Simulation summary

B3 BeSe, +1.2% uniaxial strain along [110]; PBEsol; V/N 17 Å³ per atom